Simulation summary

Within derived from AFQMC on cohesion (with the RPA's size correction), RbNaS (space group P4/nmm) is found to have a cohesive energy gain due to electron correlation of 1.03 eV atom⁻¹.
Within derived from AFQMC on cohesion (with the RPA's size correction), BeN2Sr2 (space group No. 139) is found to have a cohesive energy gain due to electron correlation of 1.81 eV atom⁻¹.
Within derived from AFQMC on cohesion (with the RPA's size correction), CGa3N3Si (space group No. 6) is found to have a cohesive energy gain due to electron correlation of 2.08 eV atom⁻¹.
Within derived from AFQMC on cohesion (with the RPA's size correction), NaAlO2 (space group Pna21) is found to have a cohesive energy gain due to electron correlation of 1.60 eV atom⁻¹.
CdZnTeS (space group R3m) was studied in derived from AFQMC on cohesion (with the RPA's size correction), where its cohesive energy gain due to electron correlation equals 1.12 eV atom⁻¹.
Within derived from AFQMC on cohesion (with the RPA's size correction), AlAsO4 (aluminum arsenate) (space group No. 82) is found to have a cohesive energy gain due to electron correlation of 2.01 eV atom⁻¹.